DFT results

* initially clean Co(0001) after adsorption of 4.8 Cl atoms per nm², 0.63 nm² cell: r2SCAN+rVV10 (remark: from a provisional projection) mean Cl-Co ICOHP (added Cl bonded to 3 Co, in an hcp hollow) -1.53 eV, mean Cl-Co bond order ICOBI (added Cl bonded to 3 Co, in an hcp hollow) 0.22